Computed values

Pt2Bi3Sb (platinum bismuth antimonide) (P21, #4)
functional: HSE06 with spin-orbit coupling
HSE06 energy gap without minus with spin-orbit interaction: 0.00 eV
HSE06 band gap without SOC: 0.00 eV

BaAg6As2 (barium silver arsenide) (P4/mmm, #123)
functional: HSE06 with spin-orbit coupling
HSE06 energy gap without minus with spin-orbit interaction: 0.00 eV

Ga2BiSb (gallium bismuth antimonide) (I-42d, #122)
functional: HSE06 with spin-orbit coupling
HSE06 energy gap without minus with spin-orbit interaction: 0.00 eV
HSE06 band gap without SOC: 0.00 eV